Calculated properties

| formula | space group | case | method | remark | result |
|---|---|---|---|---|---|
| gas-phase reaction SiF3(OEt) → SiF3(OH) + C2H4 | - | - | transition-state theory on r2SCAN-D4//PBE0-D3(BJ) | not checked against measurements | log10 of the high-pressure-limit rate constant in s⁻¹ at 200 °C -11.7; log10 of the high-pressure-limit rate constant in s⁻¹ at 300 °C -7.3; log10 of the high-pressure-limit rate constant in s⁻¹ at 400 °C -4.1 |
| bare (110) face of tungsten | - | reaction Hf(NMe2)4 → C8H23HfN4* + H* (by C-H scission; Hf(NMe2)4 = tetrakis(dimethylamido)hafnium) at a full inhibitor layer of 1-hexyne (bound by BuCCH → C6H9* + ½ H2; 5.4 per nm²), less one molecule per cell,, surface cell area 1.48 nm², p = 10 Pa | transition-state theory on optB88-vdW//r2SCAN+rVV10 | not checked against measurements; a product has no bond to the surface, and might desorb; assumes that the H is carried off; with estimated vibrations | base-10 logarithm of the per-site net rate in s⁻¹ at 150 °C, assuming no competing reactions -17.1; base-10 logarithm of the per-site net rate in s⁻¹ at 250 °C, assuming no competing reactions -15.2; base-10 logarithm of the per-site net rate in s⁻¹ at 350 °C, assuming no competing reactions -13.8 |
| AlY3C | Pm-3m, #221 | r2SCAN-relaxed structure | LAK | its Fermi surface is small, so slight doping could change this greatly | ballistic-limit conductance per cross-sectional area, current crossing the (001) plane 0.0395 ×10¹⁵ S/m²; ballistic-limit conductance per cross-sectional area, current crossing the (110) plane 0.0360 ×10¹⁵ S/m²; ballistic-limit conductance per cross-sectional area, current crossing the (111) plane 0.0365 ×10¹⁵ S/m² |
| 3C-SiC (F-43m) with Te on 3.12% of the Si sites (1.5×10²¹ cm⁻³) | - | periodic array of neutral dopants, at the undoped r2SCAN lattice, site symmetry -43m, no spin-orbit coupling | LAK on r2SCAN geometries | the same calculation in HSE06 missed its lab check; another form is close in energy, and other methods may prefer it | electron optical mass (pristine host, rigid-band model, same carrier concentration) 0.419 m_0; unscreened plasma energy of the undoped host in the rigid-band approximation at the same electron concentration 3.15 eV |
| one Mg atom on free-standing graphene with a single C vacancy whose 3 rim atoms are replaced by N | - | where it lands | r2SCAN+rVV10 | - | electrons lost by Mg according to Bader charge analysis 1.26 e; Hirshfeld moment on Mg 0.51 μB; N↑ − N↓ 0.78 μB; r_min(Mg–N) 1.99 angstrom |
| plasma-free ALD of Rh on Rh(111) with (ethylcyclopentadienyl)(1,3-cyclohexadiene)Rh(I) pulsed first, O2 second and CH3OH third | - | doses: 10 Pa for 2 s then 100 Pa for 10 s then 100 Pa for 10 s, with 5 s purges, chd: 1,3-cyclohexadiene | a mean-field microkinetic model on rev-vdW-DF2 (worse than guessing on published processes) | this model missed its lab check; the model has no sink for the precursor's carbon, so any that stays limits growth; self-limited growth | net Rh GPC at 200 °C 1.3 atoms/nm²; net Rh GPC at 300 °C 2.3 atoms/nm²; net Rh GPC at 400 °C 1.6 atoms/nm² |
| alpha-quartz silica | P3221, #154 | point defect Ag_{i}, μ_tot(q = +1) = 0 μB, μ_tot(q = 0) = 1 μB | r2SCAN | one charge is never the lowest (negative U); one vibration describes it poorly; from an extrapolated curve; such values missed their lab check | SHR in charge state 0, from the geometry of charge state +1 78 |
| F⁺ fragment ion production via e⁻ + AsF2 → AsF + F⁺ + 2e⁻ in the gas phase | - | - | CCSD(T)//ωB97X-D3(BJ) | not checked against measurements | 0 K thermochemical threshold energy 21.87 eV |